SiGe in Pmma by GFN1-xTB (tight binding) → lowest optical phonon at the zone centre (negative if imaginary) 82.97 cm⁻¹
NiNaF3 in Pm-3m by PBE+U (remark: doubtful) → lowest optical phonon at the zone centre (negative if imaginary) -32.48 cm⁻¹
alpha-quartz silicon(IV) oxide, pressurized to 6 GPa by r2SCAN meta-GGA → lowest optical phonon at the zone centre (negative if imaginary) 150.4 cm⁻¹, mean electronic relative permittivity 2.522, long-wavelength refractive index (mean over directions) 1.588, birefringence (extraordinary less ordinary index) 0.011; vs experiment: SiO2 (quartz, P3121) at ambient pressure: refractive index 1.544 (optical frequencies), size of the birefringence 0.009 (approximate value); SiO2 (α-quartz, P3121) at ambient pressure: electronic permittivity 2.4
Cd2GaTaBi4 in Pmm2, #25 by GGA-PBEsol → lowest optical phonon at the zone centre (negative if imaginary) 11.34 cm⁻¹
HoRu2Sn2 in I4/mmm, #139 by PET-OMat-S (machine-learned potential) → lowest optical phonon at the zone centre (negative if imaginary) -35.04 cm⁻¹
HfTiN in Cmmm, #65 by MACE-MPA-0 (machine-learned potential) → lowest optical phonon at the zone centre (negative if imaginary) 63.16 cm⁻¹
In2O2BrI in P4mm by PBE+D3 → lowest optical phonon at the zone centre (negative if imaginary) -72.85 cm⁻¹
ordered Sc0.5In0.5N in R-3m, #166 by GGA-PBEsol → lowest optical phonon at the zone centre (negative if imaginary) 133.0 cm⁻¹, mean electronic relative permittivity 9.101
ordered Ga0.625Al0.375Se in P3m1, #156 by PET-OMAD-S+D3(BJ) (machine-learned potential) → lowest optical phonon at the zone centre (negative if imaginary) 15.59 cm⁻¹
NiAu7 in Fm-3m, #225 by PET-OMat-S (machine-learned potential) → lowest optical phonon at the zone centre (negative if imaginary) 32.67 cm⁻¹
cubic SrTiO3 in Pm-3m, at 12 GPa by GGA-PBEsol → lowest optical phonon at the zone centre (negative if imaginary) 115.2 cm⁻¹, mean electronic relative permittivity 6.216, long-wavelength refractive index (mean over directions) 2.493, birefringence (extraordinary less ordinary index) 0.000; vs experiment: SrTiO3 (Pm-3m) at ambient pressure: electronic permittivity 6.1 (from refractive index squared), refractive index 2.41 (visible light); SrTiO3 (phase not stated) at ambient pressure: size of the birefringence 0.0024 (single crystal, fully 18O-substituted, approximate low-temperature maximum, under 1.40 kV/cm along [110], rotating analyzer)
cubic Li3Bi in Fm-3m, -2.25% uniaxial strain along [111] by PET-OMat-S (machine-learned potential) → lowest optical phonon at the zone centre (negative if imaginary) 151.1 cm⁻¹
ordered Cd0.5Zn0.5O in P3m1, #156 by GGA-PBEsol → lowest optical phonon at the zone centre (negative if imaginary) 62.03 cm⁻¹
Mg3Zr2O7 in Cmc21, #36 by SevenNet-0 (machine-learned potential) → lowest optical phonon at the zone centre (negative if imaginary) 31.30 cm⁻¹
HfSc3N4 in Pm-3m, #221, uniaxial strain ∥ [001]: +3% by MACE-MPA-0 (machine-learned potential) → lowest optical phonon at the zone centre (negative if imaginary) 123.5 cm⁻¹
sinoite (disilicon dinitride oxide), uniaxial strain ∥ [100]: +1.2% by DFT-LDA → lowest optical phonon at the zone centre (negative if imaginary) 179.3 cm⁻¹, mean electronic relative permittivity 3.370, long-wavelength refractive index (mean over directions) 1.836; vs experiment: unstrained Si2N2O (sinoite, Cmc21): refractive index 1.855 (at 589 nm, greatest principal value)
HgCdSeTe in P3m1, #156 by GGA-PBEsol → lowest optical phonon at the zone centre (negative if imaginary) 23.96 cm⁻¹
TiNbO4 in P-4m2, #115 by MACE-MPA-0 (machine-learned potential) → lowest optical phonon at the zone centre (negative if imaginary) -118.3 cm⁻¹
Mg2CdBiCl3 in P4/mmm, #123 by PET-OMAD-S (machine-learned potential) → lowest optical phonon at the zone centre (negative if imaginary) -139.7 cm⁻¹
SnSi5C4Ge2 in P3m1, #156 by PET-OMat-S (machine-learned potential) → lowest optical phonon at the zone centre (negative if imaginary) 48.75 cm⁻¹
Ge3Si5 in Amm2, -1% biaxial strain in the (100) plane by GGA-PBEsol → lowest optical phonon at the zone centre (negative if imaginary) 71.97 cm⁻¹
RuIr in P4/mmm, #123, sheared by +1.5% between the [001] and [110] axes by MACE-MPA-0 (machine-learned potential) → lowest optical phonon at the zone centre (negative if imaginary) 123.8 cm⁻¹
2H-copper indium oxide in P63/mmc, #194 by vdW-DF-cx → lowest optical phonon at the zone centre (negative if imaginary) 35.65 cm⁻¹
YAlN2 in P4/mmm, #123 by r2SCAN meta-GGA → lowest optical phonon at the zone centre (negative if imaginary) -325.1 cm⁻¹